Computed values

| crystal | system | theory | metastable ε(+4/+3) − E$_{v}$ [eV] | metastable ε(+3/+2) − E$_{v}$ [eV] | metastable ε(+2/+1) − E$_{v}$ [eV] | metastable ε(+1/0) − E$_{v}$ [eV] | metastable ε(0/-1) − E$_{v}$ [eV] |
|---|---|---|---|---|---|---|---|
| monoclinic HfO$_{2}$ | complex of a carbon substitutional on oxygen and hydrogen in an interstitial position | DFT (r2SCAN) | 0.82 | 1.70 | 1.75 | 2.17 | 1.98 |